Within DFT-r2SCAN, Ta3Co4Zn [Im-3m] is found to have a formation energy of -0.12 eV atom⁻¹. Within r2SCAN+rVV10, LiTa4Se8 [P63/mmc] is found to have a formation energy of -1.03 eV atom⁻¹. orthorhombic Al$_2$BeSiO$_6$ [Pnma] was studied in DFT-r2SCAN, where its formation energy equals -3.09 eV atom⁻¹. orthorhombic arsenic pentoxide (As$_2$O$_5$) [Pnma] was studied in DFT-HSE06, where its formation energy equals -1.06 eV atom⁻¹. Measurements on As2O5 (amorphous) find a formation enthalpy of -925 kJ/mol (298.15 K). CaIn3GeN5 [C2221] was studied in DFT-r2SCAN, where its formation energy equals -0.33 eV atom⁻¹. Within DFT-HSE06, triclinic Sn$_3$CdO$_7$ [P$\bar{1}$] is found to have a formation energy of -1.52 eV atom⁻¹. Co4Zn2N [Cmmm] was studied in DFT-r2SCAN, where its formation energy equals 0.00 eV atom⁻¹. Within r2SCAN+rVV10, Sc3RhS6 [Fdd2] is found to have a formation energy of -1.71 eV atom⁻¹. orthorhombic Zr$_2$Ge$_2$SiTe [Cmcm] was studied in r2SCAN+rVV10, where its formation energy equals -0.80 eV atom⁻¹. Within r2SCAN+rVV10, Ag3TaTe4 [P-43m] is found to have a formation energy of -0.21 eV atom⁻¹. trigonal HgGeTe [P3m1] was studied in r2SCAN+rVV10, where its formation energy equals 0.02 eV atom⁻¹. tetragonal zinc orthotitanate (Zn$_2$TiO$_4$) [I$\bar{4}$2d] was studied in r2SCAN+rVV10, where its formation energy equals -2.35 eV atom⁻¹. In experiments on Zn2TiO4 (Fd-3m), the formation enthalpy is -1650 kJ/mol, or -2.4426 eV/atom (298 K). Within r2SCAN+rVV10, tetragonal ZnBaAsF [P4/nmm] is found to have a formation energy of -2.14 eV atom⁻¹. Within DFT-r2SCAN, hexagonal Pd$_5$Ra [P6/mmm] is found to have a formation energy of -0.30 eV atom⁻¹. monoclinic VHfTe$_4$ [P2/m] was studied in r2SCAN+rVV10, where its formation energy equals -0.70 eV atom⁻¹. Within DFT-r2SCAN, hexagonal titanium aluminum carbide 312 (Ti$_3$AlC$_2$) [P6$_3$/mmc] is found to have a formation energy of -0.88 eV atom⁻¹. Within r2SCAN+rVV10, tetragonal Au$_2$HgSiTe$_4$ [I$\bar{4}$2m] is found to have a formation energy of -0.03 eV atom⁻¹. Within DFT-r2SCAN, TaPt4 [I4/m] is found to have a formation energy of -0.59 eV atom⁻¹. trigonal SnRh$_3$Ni$_9$Sb$_8$Te$_7$ [P3m1] was studied in DFT-r2SCAN, where its formation energy equals -0.30 eV atom⁻¹. Within DFT-r2SCAN, ZnGaON [Pmn21] is found to have a formation energy of -1.11 eV atom⁻¹. Within DFT-HSE06, HgZn2BeO4 [Pmn21] is found to have a formation energy of -1.48 eV atom⁻¹. hexagonal OsW$_2$N [P$\bar{6}$m2] was studied in DFT-r2SCAN, where its formation energy equals -0.29 eV atom⁻¹. Within DFT-r2SCAN, Zr5Al13Ge2 [Immm] is found to have a formation energy of -0.51 eV atom⁻¹. Within DFT-r2SCAN, orthorhombic TiMnN$_2$ [Pna2$_1$] is found to have a formation energy of -1.22 eV atom⁻¹. Within DFT-PBEsol, La2O2(O2) [C2/m] is found to have a formation energy of -2.85 eV atom⁻¹. Within r2SCAN+U, triclinic trivanadium pentoxide (V$_3$O$_5$) [P$\bar{1}$] is found to have a formation energy of -2.52 eV atom⁻¹. In experiments on V3O5 (P2/c), the formation enthalpy is -1933 kJ/mol (298 K). hexagonal Th$_2$Y [P6/mmm] was studied in DFT-r2SCAN, where its formation energy equals 0.07 eV atom⁻¹. Within r2SCAN+rVV10, InSnTe2 [R-3m] is found to have a formation energy of -0.32 eV atom⁻¹. Within r2SCAN+rVV10, monoclinic WSnTiO$_7$ [P2$_1$/c] is found to have a formation energy of -2.47 eV atom⁻¹. Within r2SCAN+rVV10, orthorhombic palladium(II) disulfate (PdS$_2$O$_7$) [Cmcm] is found to have a formation energy of -1.12 eV atom⁻¹. hexagonal gadolinium oxide [P$\bar{3}$m1] was studied in r2SCAN+rVV10, where its formation energy equals -3.77 eV atom⁻¹. In experiments on Gd2O3 (Ia-3), the formation enthalpy is -1819.6 kJ/mol (298.15 K). Within DFT-r2SCAN, tetragonal Al$_8$Fe$_5$ [I4/m] is found to have a formation energy of -0.18 eV atom⁻¹.